Calculated properties

We ran r²SCAN on Y6Pt2AsSe3 in C2/m and found that its formation energy is -1.76 eV atom⁻¹.
We ran r²SCAN+rVV10 on CsAuSnS3 in C2/m and found that its V_zz at the Au nucleus is -58.5 ×10²¹ V/m² and its EFG asymmetry (Au) is 0.07.